DFT results

rSCAN run on scheelite-type BaWO₄ [I4₁/a], (001)-oriented surface, 6.5 Å thick film finished: EA = 2.30 eV
PET-OMat-S (machine-learned potential) run on InN, (112̄0)-oriented surface, 3.6 Å thick film finished: surface formation energy = 1.06 J/m^2